Simulation summary

hybrid DFT (HSE06) gives CsRbPb2Br6 (space group Pmn21) (remark: doubtful: it includes the strain energy of another functional's geometry) an energy of mixing from CsPbBr3 and RbPbBr3 in the Pnma structure of 0.177 meV/atom.